At the PBEsol level, Zn solute diffusion along the fcc-Rh Σ7 (321)/[-111] symmetric tilt GB (remark: the same calculation in r2SCAN missed its lab check; may depend on the cell's width) shows an activation energy difference relative to bulk diffusion, along the easiest direction of -1.79 eV and a Q_gb,min − Q_bulk + E_seg of -2.00 eV.
At the PBEsol level, Si diffusion along the Σ3 (112)[1-10] symmetric tilt grain boundary in fcc Ir (remark: the same calculation in r2SCAN missed its lab check; may depend on the cell's width) shows an activation energy difference relative to bulk diffusion, along the easiest direction of -1.11 eV and a Q_gb,min − Q_bulk + E_seg of -1.61 eV.
At the RPBE level, boundary diffusion of Mn in hcp Ru along the (10-12)[1-210] symmetric tilt boundary (remark: the same calculation in r2SCAN missed its lab check; may depend on the cell's width) shows an activation energy difference relative to bulk diffusion, along the easiest direction of -1.12 eV and a Q_gb,min − Q_bulk + E_seg of -1.53 eV.
According to PBEsol, Si diffusion along the Σ19 (116)[1-10] symmetric tilt grain boundary in bcc W (remark: the same calculation in r2SCAN missed its lab check; may depend on the cell's width) has an activation energy difference relative to bulk diffusion, along the easiest direction of -3.38 eV and a Q_gb,min − Q_bulk + E_seg of -5.45 eV.
According to RPBE, S diffusion along the Σ17 (410)[001] symmetric tilt grain boundary in fcc Cu (remark: the same calculation in r2SCAN missed its lab check; may depend on the cell's width) has an activation energy difference relative to bulk diffusion, along the easiest direction of -0.77 eV and a Q_gb,min − Q_bulk + E_seg of -1.64 eV.